compound & space group & theory & elastic constant C$_{11}$ [GPa] & elastic constant C$_{12}$ [GPa] & elastic constant C$_{13}$ [GPa] & elastic constant C$_{22}$ [GPa] & elastic constant C$_{23}$ [GPa] & elastic constant C$_{33}$ [GPa] \\
\hline
Ca$_{2}$Ir$_{2}$Sn$_{3}$ & C2/m, monoclinic & DFT-r2SCAN & 125 & 56.5 & 49.7 & 173 & 84.7 & 161 \\